First-principles data

Calculations on Ca<sub>2</sub>P<sub>2</sub>Se<sub>6</sub> (P2<sub>1</sub>/c) with r2SCAN+rVV10 yield a density of 4.14 g/cm³, an energy above competing phases of -94 meV/atom and a cohesive energy of 3.84 eV/atom.
Calculations on Cs<sub>3</sub>CuCoO<sub>5</sub> (C2/m) with DFT (PBEsol) yield a formation energy of -1.19 eV per atom.